Calculated properties

* hydroxylated (-111) face of monoclinic-phase ZrO2 bearing 4.5 bridging OH groups per square nanometer, N atom (bonded to 2 C and Zr, and to Zr of the surface; one of 2 alike) of intact adsorbed ZrCp(NMe2)3, coverage 0.75 per nm²: PBEsol ΔSCF on r2SCAN+rVV10 geometries (remark: not checked against measurements; partly dissociated, with a bond stretched by over 18%; a bond of the surface opens) shift in N 1s binding energy from N bonded to 2 C and Zr in gas-phase ZrCp(NMe2)3 (mean over 3 atoms) -0.33 eV
* SiO2 on Si3N4, N atom (bonded to 3 Si at 1.71 to 1.76 Å; 6.6 Å from the defect's centre; 2.9 Å into the amorphous Si3N4 from the interface) at interstitial O (charge -2; 0.8 Å into the amorphous SiO2 from the interface) in a stack: HSE06 ΔSCF (remark: atoms' shifts narrowly missed their lab check; one small model of the interface; atoms move off their sites; not converged with the cell's size) N 1s XPS peak shift toward higher binding energy from the average position inside the amorphous Si3N4 before the defect is introduced -0.84 eV
* Si3N4 on (111)-oriented Si, N atom (bonded to 3 Si at 1.76 to 1.80 Å; 5.1 Å from the defect's centre; 2.9 Å into the amorphous Si3N4 from the other interface) at an N vacancy (charge 0; spin moment 1 μB; 4.2 Å into the amorphous Si3N4 from the interface) in a stack: r2SCAN ΔSCF on HSE06 geometries (remark: atoms' shifts narrowly missed their lab check; one small model of the interface; the mean of any spin-split line; atoms move off their sites) defect-induced shift in the N 1s binding energy of the same atom 2.39 eV
* fluorinated monoclinic HfO2(-111), with 18.3 F per nm², N atom (bonded to 2 C and Sn, and to Hf of the surface; one of 2 alike) of intact adsorbed Sn(NMe2)4, coverage 0.76 per nm²: HSE06 ΔSCF on r2SCAN+rVV10 geometries (remark: not checked against measurements; the surface is metastable, as it has a lower form; a bond of the surface opens) N 1s core-level shift relative to N bonded to 2 C and Sn in gas-phase Sn(NMe2)4 2.78 eV
* Ru(0001) with a quarter monolayer of atomic oxygen adsorbed at hcp hollows in a (2×2) arrangement, N atom (bonded to 2 C and Hf; one of 2 alike) of intact adsorbed HfCp(NMe2)3, coverage 0.99 per nm²: r2SCAN ΔSCF on r2SCAN+rVV10 geometries (remark: not checked against measurements; the hole is probably overscreened in this small cell) core-level N 1s binding-energy shift (relative to N bonded to 2 C and Hf in gaseous HfCp(NMe2)3, a mean over 3 such atoms, after adding the adsorbate-free surface's work function) 0.04 eV, final-state (screening) part of the N 1s shift (relative to N bonded to 2 C and Hf in gaseous HfCp(NMe2)3, a mean over 3 such atoms, after adding the adsorbate-free surface's work function) -1.51 eV
* wurtzite GaN, H-Ca pair (H_i–Ca_Ga), charge 0, atom: N with 1 H at 1.02 Å, 3 Ga at 2.00 to 2.01 Å and 1 Ca at 2.28 Å, 1.0 Å from the defect: PBEsol ΔSCF on r2SCAN geometries (remark: such values missed their lab check) N 1s XPS chemical shift relative to the defect-free host 0.81 eV
* epitaxial Al0.25Ga0.75N on GaN(0001) with no misfit strain relaxation, N atom (bonded to 3 Ga at 1.86 to 2.02 Å and 1 Al at 1.91 Å; 3.2 Å from the defect's centre; 6.0 Å into the Al0.25Ga0.75N from the interface at the Ga face (0001) of GaN) at an N vacancy (charge +3; 6.1 Å into the Al0.25Ga0.75N from the interface at the Ga face (0001) of GaN) in a stack: PBEsol ΔSCF on HSE06 geometries (remark: atoms' shifts narrowly missed their lab check; one small model of the interface; the alloy is an ordered stand-in; includes this model's interface dipole) ΔE_B(N 1s) with respect to the mean E_B inside the GaN without the defect 1.06 eV, N 1s initial-state shift with respect to the average binding energy in the interior of the GaN without the defect 1.07 eV, final-state contribution to the N 1s binding-energy shift relative to the mean line inside defect-free GaN -0.01 eV
* clean amorphous Al2O3 surface, N atom (in C4H12NSi; bonded to 2 C and Si, and to Al of the surface) of reacted SiMe3(NMe2) (split into C4H12NSi (on Al and O) and CH3 (on Al)), coverage 0.90 per nm²: r2SCAN ΔSCF on r2SCAN+rVV10 geometries (remark: not checked against measurements; one small patch, and a learned potential made the glass; other products may be lower) N 1s core-electron binding energy (CEBE) relative to that of N with 2 C and one Si as bonded neighbours in the free Me3SiNMe2 molecule 1.43 eV, N 1s XPS binding energy shift due to initial-state effects, relative to N attached to 2 C and Si in N-(trimethylsilyl)dimethylamine (TMSDMA) vapor 2.35 eV, relaxation contribution to the N 1s XPS chemical shift (referenced to N with 2 C and one Si as bonded neighbors in TMSDMA vapor) -0.92 eV
* dehydrated amorphous SiO2 surface exposing strained silicon atoms and bearing 1.4 free OH groups per square nanometer, N atom (bonded to 2 C and Sn, and to Si of the surface; one of 2 alike) of intact adsorbed Sn(NMe2)4, coverage 0.69 per nm²: r2SCAN ΔSCF on r2SCAN+rVV10 geometries (remark: not checked against measurements; one small patch, and a learned potential made the glass; the surface is metastable, as it has a lower form) N 1s core-level shift relative to N bonded to 2 C and Sn in gas-phase Sn(NMe2)4 1.68 eV, N 1s core-electron binding-energy shift excluding final-state relaxation, relative to N coordinated by 2 C and Sn in gas-phase Sn(NMe₂)₄ 2.46 eV, final-state component of the N 1s XPS shift relative to N with 2 C and Sn neighbors in gaseous tetrakis(dimethylamido)tin -0.78 eV